Calculated properties

rev-vdW-DF2 gives BH2 on acac-precovered Rh(111) (1.9 acac/nm²) (1.57 nm² cell, acac: acetylacetonate) a net Bader charge on the adsorbate of 0.10 e, a work function change on adsorption of 0.02 eV and a highest harmonic wavenumber of the adsorbate of 2482 cm-1.

rev-vdW-DF2 gives Al(N(CH3)2)3 adsorbed on Al/Sc-terminated Al3Sc(111) precovered with 2.5 (Cp) per nm² (slab cell with a surface area of 2.03 nm²) (remark: the surface itself rearranges) a net Bader charge on the adsorbate of -0.62 e, a work function change on adsorption of -0.15 eV and a highest harmonic wavenumber of the adsorbate of 3057 cm-1.

rev-vdW-DF2 predicts that SiHCl2 adsorbed on Si-terminated tetragonal WSi2(112) precovered with 14.5 Si per nm² (1.24 nm² cell) (remark: an adsorbed state may be short-lived; the search may have missed a lower arrangement of the layer) has a net Bader charge on the adsorbate of -0.18 e, a work function change on adsorption of 0.19 eV and a highest harmonic wavenumber of the adsorbate of 2151 cm-1.

rev-vdW-DF2 gives MoO2I adsorbed on Mo(110) precovered with 6.2 O per nm² (1.12 nm² cell) (remark: the layer rearranges into a higher form than its reference, and a lower one may exist) a net Bader charge on the adsorbate of -1.90 e, a work function change on adsorption of -0.36 eV and a highest harmonic wavenumber of the adsorbate of 497 cm-1.